| compound | symmetry | case | method | remark | computed lowest direct band-gap energy E_dir [eV] | measured |
|---|---|---|---|---|---|---|
| WSe2 | - | sheet | HSE06@PBE | - | 2.090 | - |
| SnO2 | I-4 | - | HSEsol | - | 3.794 | SnO2 (tetragonal, P42/mnm): band gap = 3.6 eV |
| tetragonal In2AlP3 | I-4m2 | lattice parameters set to In2AlAs3 values | HSE06@PBE | - | 1.348 | - |
| orthorhombic Pb2ZrSnO6 | Amm2 | (100)-plane biaxial strain: -0.75% | PBE | - | 2.250 | - |
| SrIn2SbP | P63mc | +1.5% uniaxial strain along [0001] | RPBE | - | 0.281 | - |
| trigonal Pb3ZnSe4 | P3m1 | - | PBE | - | 1.271 | - |
| trigonal Ga2InB3N6 | P3m1 | - | PBE | doubtful | 0.548 | - |
| tetragonal Mg2CdHg2Se5 | I-4m2 | lattice parameters set to Mg2CdHg2S5 values | B3LYP | - | 2.064 | - |